Calculated properties

| Compound | Space group | Case | Theory | Result |
|---|---|---|---|---|
| PbCd<sub>3</sub>S<sub>4</sub> | Cm, No. 8 | +1% isotropic strain within the (100) plane | HSE | computed direct band gap 2.729 eV; total energy per atom referenced to zero strain 1.057 meV/atom; mean in-plane stress (negative in compression) 0.627 GPa |
| CdBe<sub>7</sub>S<sub>5</sub>Se<sub>3</sub> | P3m1, No. 156 | - | HSE | computed direct band gap 2.973 eV |